{"compound": "ferroelectric sodium nitrite", "method": "PBE0", "highest Γ-point phonon frequency including LO-TO splitting [cm^-1]": 1476}
{"compound": "rock-salt YbS", "space_group": "Fm-3m", "method": "r²SCAN-L", "remark": "the same as without the splitting, since it is a metal in r²SCAN-L", "highest Γ-point phonon frequency including LO-TO splitting [cm^-1]": 222, "measured": "zone-centre LO phonon = 276 cm⁻¹ (77 K, IR)"}
{"compound": "3R-copper gallium oxide", "method": "DFT (PBE)", "highest Γ-point phonon frequency including LO-TO splitting [cm^-1]": 705}
{"compound": "pyrope garnet Mg3Al2Si3O12", "method": "r2SCAN meta-GGA", "highest Γ-point phonon frequency including LO-TO splitting [cm^-1]": 1068}
{"compound": "monoclinic CuO", "space_group": "C2/c", "method": "optB88-vdW", "remark": "the same as without the splitting, since it is a metal in optB88-vdW", "highest Γ-point phonon frequency including LO-TO splitting [cm^-1]": 521}
{"compound": "zinc aluminate spinel", "space_group": "Fd-3m", "method": "B3LYP", "highest Γ-point phonon frequency including LO-TO splitting [cm^-1]": 824}
{"compound": "Be (beryllium)", "space_group": "P63/mmc", "method": "LAK", "remark": "the same as without the splitting, since it has no polar mode", "highest Γ-point phonon frequency including LO-TO splitting [cm^-1]": 723}
{"compound": "xenotime holmium phosphate", "method": "BLYP", "highest Γ-point phonon frequency including LO-TO splitting [cm^-1]": 1117}
{"compound": "zinc-blende boron phosphide", "space_group": "F-43m", "method": "HSEsol", "highest Γ-point phonon frequency including LO-TO splitting [cm^-1]": 855, "longitudinal optical phonon frequency at the Γ point [cm^-1]": 855, "measured": "zone-centre LO phonon = 829 cm⁻¹ (zincblende)"}
{"compound": "Nb2CAs MAX phase", "method": "r²SCAN0", "remark": "the same as without the splitting, since it is a metal in r²SCAN0", "highest Γ-point phonon frequency including LO-TO splitting [cm^-1]": 624}
{"compound": "rock-salt TiN", "space_group": "Fm-3m", "method": "rVV10", "remark": "the same as without the splitting, since it is a metal in rVV10", "highest Γ-point phonon frequency including LO-TO splitting [cm^-1]": 496}
{"compound": "rock-salt potassium bromide", "method": "revPBE+D3", "highest Γ-point phonon frequency including LO-TO splitting [cm^-1]": 162, "longitudinal optical phonon frequency at the Γ point [cm^-1]": 162, "measured": "zone-centre LO phonon = 165 cm⁻¹ (infrared reflectivity oscillator fit)"}
{"compound": "NiWO4", "space_group": "P2/c", "method": "r²SCAN+rVV10", "remark": "with HSE06's ε∞", "highest Γ-point phonon frequency including LO-TO splitting [cm^-1]": 901}
{"compound": "olivine-type lithium nickel phosphate", "method": "r²SCAN+rVV10", "remark": "with HSE06's ε∞", "highest Γ-point phonon frequency including LO-TO splitting [cm^-1]": 1182}
{"compound": "ZnWO4", "space_group": "P2/c", "method": "DFT (PBEsol)", "highest Γ-point phonon frequency including LO-TO splitting [cm^-1]": 880}
{"compound": "orthorhombic potassium sulfate", "method": "HSEsol", "highest Γ-point phonon frequency including LO-TO splitting [cm^-1]": 1235}